Calculated properties

Q: What does transition-state theory on rev-vdW-DF2//r2SCAN+rVV10 give for the reaction C4H9S* + H2 → BuSH + H* at a full inhibitor layer of butanethiol (bound by BuSH + OH* → C4H9S* + H2O; 3.0 per nm²) on hydroxylated monoclinic ZrO2 (-111) surface with a bridging OH density of 4.5 nm⁻² (A = 1.33 nm², P = 10 Pa) (remark: r2SCAN+rVV10 missed its lab check on layers' densities and losses; a higher saddle may lie on the way; the reference surface relaxed to a lower form; the surface rearranged as it relaxed)?
A: The Arrhenius Ea of the reaction from the adsorbed state at 250 °C is 0.81 eV, the log10[k(250 °C)/s⁻¹] for the adsorbed precursor state reacting is 4.5, the base-10 logarithm of the reverse rate coefficient in s⁻¹ at 250 °C is 12.4 and the log10 of the reactive uptake coefficient at 250 °C is -14.6.

Task: estimate the transition-state theory on optB88-vdW//r2SCAN+rVV10 result for the reaction Hf(NMe2)4 → C8H23HfN4* + H* (by C-H scission; Hf(NMe2)4 = tetrakis(dimethylamido)hafnium) at a full inhibitor layer of HCOOH (bound by HCOOH → CHO2* + ½ H2; 7.4 per nm²) on clean W(110) (A = 1.48 nm², P = 10 Pa) (remark: not checked against measurements; the inhibitors move aside, over an unknown barrier; with estimated vibrations).
Answer: Arrhenius Ea of the reaction from the adsorbed state at 250 °C 1.25 eV, log10[k(250 °C)/s⁻¹] for the adsorbed precursor state reacting 1.1, base-10 logarithm of the reverse rate coefficient in s⁻¹ at 250 °C 3.2 and log10 of the reactive uptake coefficient at 250 °C -9.5

Task: estimate the transition-state theory on r2SCAN+rVV10 result for the reaction SiMe2(nBu)(NMe2) → C8H20NSi* + H* (by C-H scission; SiMe2(nBu)(NMe2) = butyl(dimethylamino)dimethylsilane) on clean Mo(110) (A = 1.12 nm², P = 10 Pa) (remark: this method missed its lab check on sticking probabilities; crowded by its periodic images).
Answer: Arrhenius Ea of the reaction from the adsorbed state at 250 °C 0.32 eV, log₁₀ of the Arrhenius prefactor for the surface reaction starting from the adsorbed state, in s⁻¹, at 250 °C 12.5, log10[k(250 °C)/s⁻¹] for the adsorbed precursor state reacting 9.5, base-10 logarithm of the reverse rate coefficient in s⁻¹ at 250 °C -0.1 and log10 of the reactive uptake coefficient at 250 °C 0.0

Q: What does transition-state theory on optB88-vdW//r2SCAN+rVV10 give for the reaction N-H* + SiMe3(NHSiMe3) → N-SiMe3* + SiMe3(NH2) (SiMe3(NHSiMe3) = hexamethyldisilazane) on amorphous Si3N4 with 4.3 NH2 and 4.3 NH per nm² (1.16 nm² cell, gas at 10 Pa) (remark: r2SCAN+rVV10 missed its lab check on sticking probabilities; its edge-sharing tetrahedra may be unusually reactive; one patch of a glass that a learned potential made; the slab has a lower form)?
A: The Arrhenius Ea of the reaction from the adsorbed state at 250 °C is 1.63 eV, the log10[k(250 °C)/s⁻¹] for the adsorbed precursor state reacting is -3.6, the base-10 logarithm of the reverse rate coefficient in s⁻¹ at 250 °C is -5.5 and the log10 of the reactive uptake coefficient at 250 °C is -13.2.

Q: What does transition-state theory on r2SCAN+rVV10 give for the reaction OH* + EtOH → OEt* + H2O (EtOH = ethanol) on methylated amorphous SiO2 (a model of SiOCH), with 2.8 Si-CH3 and 1.4 OH per nm² (1.45 nm² cell, gas at 10 Pa) (remark: this method missed its lab check on sticking probabilities; one patch of a glass that a learned potential made; the slab may have a lower form; with estimated vibrations)?
A: The Arrhenius Ea of the reaction from the adsorbed state at 250 °C is 1.16 eV, the log₁₀ of the Arrhenius prefactor for the surface reaction starting from the adsorbed state, in s⁻¹, at 250 °C is 11.6, the log10[k(250 °C)/s⁻¹] for the adsorbed precursor state reacting is 0.5, the base-10 logarithm of the reverse rate coefficient in s⁻¹ at 250 °C is 3.9 and the log10 of the reactive uptake coefficient at 250 °C is -9.7.

Q: What does transition-state theory on optB88-vdW//r2SCAN+rVV10 give for the reaction HfCp(NMe2)3 → C11H22HfN3* + H* (by C-H scission; HfCp(NMe2)3 = (cyclopentadienyl)tris(dimethylamido)hafnium) at a full inhibitor layer of CF3COOH (bound by CF3COOH → C2O2F3* + ½ H2; 6.3 per nm²), less one molecule per cell, on bare Ru(0001) (1.57 nm² cell, gas at 10 Pa) (remark: not checked against measurements; the adsorbed precursor is ionized, so this holds only at about one per cell; with estimated vibrations)?
A: The Arrhenius Ea of the reaction from the adsorbed state at 250 °C is 1.54 eV and the log10[k(250 °C)/s⁻¹] for the adsorbed precursor state reacting is -6.5.

Task: estimate the transition-state theory on r2SCAN+rVV10 result for the reaction O-H* + AlMe3 → O-AlMe2* + CH4 (AlMe3 = trimethylaluminium) at a full inhibitor layer of aniline (bound by aniline + OH* → C6H6N* + H2O; 4.5 per nm²) on a-Al2O3 slab with 7.2 surface OH per nm² (A = 1.11 nm², P = 10 Pa) (remark: not checked against measurements; one patch of a glass that a learned potential made; the slab has a lower form; with estimated vibrations).
Answer: Arrhenius Ea of the reaction from the adsorbed state at 250 °C 1.03 eV, log₁₀ of the Arrhenius prefactor for the surface reaction starting from the adsorbed state, in s⁻¹, at 250 °C 13.1, log10[k(250 °C)/s⁻¹] for the adsorbed precursor state reacting 3.2, base-10 logarithm of the reverse rate coefficient in s⁻¹ at 250 °C -1.8 and log10 of the reactive uptake coefficient at 250 °C -13.5

Task: estimate the transition-state theory on optB88-vdW//r2SCAN+rVV10 result for the reaction O-H* + MoCl5 → O-MoCl4* + HCl at a full inhibitor layer of trimethoxy(propyl)silane (bound by Si(nPr)(OMe)3 + H* → SiC5H13O2* + CH4O; 1.8 per nm²) on TiN(111), with a full layer of O in the places of the next N, and H on one O in three (1.62 nm² cell, gas at 10 Pa) (remark: not checked against measurements; each molecule is taken to wait as the bound ion; from a constrained structure, not a true saddle; the adsorbed precursor is ionized, so this holds only at about one per cell; with estimated vibrations).
Answer: Arrhenius Ea of the reaction from the adsorbed state at 400 °C 0.84 eV and log10[k(400 °C)/s⁻¹] for the adsorbed precursor state reacting 7.1